Calculated properties

* HfZrO4 (space group Pc), Al on Hf's site next to F on O's site, an ordered alloy, in its lowest form at each charge: DFT-HSE06 (remark: the supercell may bias an open shell's anisotropy; a charge isn't stable at this strain; not checked against measurements) CTL (0/-1) referenced to the valence band edge, -2% in-plane biaxial strain on (001) 5.509 eV
* monoclinic HfO2 (space group P21/c), F on O's site next to interstitial H, in its lowest form at each charge: DFT-HSE06 (remark: its two charges lie on unlike sites or axes; it may have changed its form; not checked against measurements) CTL (0/-2) referenced to the valence band edge, -2% in-plane biaxial strain on (001) 5.769 eV
* HfSiO4 (space group I41/amd), vacancy of O next to a vacancy of O, in its lowest form at each charge: DFT-HSE06 (remark: the supercell may bias an open shell's anisotropy; a charge isn't stable at this strain; not checked against measurements) CTL (+2/+1) referenced to the valence band edge, -2% in-plane biaxial strain on (001) 3.289 eV
* w-AlN, substitutional carbon on the nitrogen site, most stable geometry for each charge state: DFT-HSE06 (remark: it may have changed its form; not checked against measurements) CTL (+1/0) referenced to the valence band edge, -2% in-plane biaxial strain on (001) 0.906 eV
* monoclinic ZrO2 (space group P21/c), Mg on Zr's site next to interstitial H, in its lowest form at each charge: DFT-HSE06 (remark: the pair may not be bound; it may have changed its form; not checked against measurements) CTL (-1/-3) referenced to the valence band edge, -2% in-plane biaxial strain on (001) 4.742 eV
* wurtzite ZnO, substitutional antimony on the zinc site, most stable geometry for each charge state: DFT-HSE06 (remark: it may have changed its form; not checked against measurements) CTL (+3/+1) referenced to the valence band edge, -2% in-plane biaxial strain on (001) 1.346 eV, CTL (+3/+1) referenced to the valence band edge, +2% in-plane biaxial strain on (001) 1.694 eV
* 4H-SiC (space group No. 186), arsenic-vacancy pair (As_Si–Vac_C), most stable geometry for each charge state: DFT-HSE06 (remark: its two charges lie on unlike sites or axes; a charge isn't stable at this strain; not checked against measurements) CTL (+1/0) referenced to the valence band edge, -2% in-plane biaxial strain on (001) 2.401 eV
* rutile SnO2, oxygen vacancy defect, most stable geometry for each charge state: DFT-HSE06 (remark: the supercell may bias an open shell's anisotropy; a charge isn't stable at this strain; not checked against measurements) CTL (+2/+1) referenced to the valence band edge, -2% in-plane biaxial strain on (001) 2.487 eV
* β-Ga2O3, silicon-oxygen pair (Si_Ga–O_i), most stable geometry for each charge state: DFT-HSE06 (remark: it may have changed its form; not checked against measurements) CTL (+1/-1) referenced to the valence band edge, -2% in-plane biaxial strain on (001) 2.929 eV
* beta-Si3N4 (space group P63/m), O on N's site next to Si on N's site, in its lowest form at each charge: DFT-HSE06 (remark: the supercell may bias an open shell's anisotropy; it may have changed its form; not checked against measurements) CTL (-1/-2) referenced to the valence band edge, -2% in-plane biaxial strain on (001) 4.714 eV